{"compound": "NiAs-type PbPt", "system": "(11-20) face, 6.5-Å-thick slab", "method": "DFT (PBEsol)", "surface energy γ [J/m²]": 0.92}